When Ni$_{2}$Cu (space group P$\bar{3}$m1) is calculated with DFT (PBEsol), the formation energy per atom is 0.03 eV/atom.
We ran RPBE on GaAlNAs (space group P3m1) (+2.4% axial strain along [11$\bar{2}$0] at fixed cross-section) and found that its DOS near E$_{F}$ (about ±0.2 eV) is 0.093 states/eV per atom.
When Ga$_{4}$SeS$_{3}$ (space group Pm) is calculated with DFT (PBE) (remark: doubtful: it relaxed to a cell whose proportions differ from the given one's by over 8%), the effective mass of electrons is 0.41 mₑ.
We ran DFT (PBEsol) on Li$_{7}$Mn$_{4}$CoO$_{12}$ (space group C2) (biaxially strained by +2% in the (001) plane) (remark: not the ground state; doubtful) and found that its longest center-to-vertex distance in the Li coordination polyhedron is 2.251 Å.
We ran DFT (r2SCAN) on VNbTi$_{2}$Si$_{4}$ (space group Pmmm) (pressurized to 2.5 GPa) and found that its DOS near E$_{F}$ (about ±0.2 eV) is 0.551 states/eV per atom.
We ran DFT (PBE) on LaBiAl$_{2}$O$_{6}$ (space group P4$_{2}$/mcm) and found that its effective mass of electrons is 0.47 mₑ.
We ran LAK on Pd (space group Fm$\bar{3}$m) and found that its compression modulus is 131 GPa. Experiment gives it a bulk modulus of 180.8 GPa (298 K, isothermal).
When Al$_{3}$PAsSb (space group P3m1) (biaxially strained by -4.5% in the (0001) plane, cell otherwise fixed) is calculated with DFT (r2SCAN), the elastic strain energy is 58.95 meV per atom and the ⟨σ$_{∥}$⟩ (tension positive) is -9.549 GPa.